Calculated properties

Within PBEsol, BaPbTi2O6 [Amm2] (at 9 GPa) is found to have a volume of 11.9 Å³ per atom.

Within PBEsol, Zr2SiN4 [R3m] is found to have a volume of 11.6 Å³ per atom.